DFT results

Compound  Symmetry  Functional  Saturation magnetization [T]
tetragonal barium europium zinc oxide Ba5Eu8Zn4O21  I4/m  r²SCAN  0.99